| Formula | Space group | Case | Method | Remark | DOS near E_F (about ±0.4 eV) [states/eV per atom] |
|---|---|---|---|---|---|
| 2H-niobium disulfide | - | Bi substituting for S, 1 in 16 | r²SCAN+SOC | doubtful: the cells may differ in a second way, such as a distortion that only some of them made, so their differences needn't come from the stated change | 0.591 |
| La2RuNi3 | R-3m | - | vdW-DF-cx | - | 0.842 |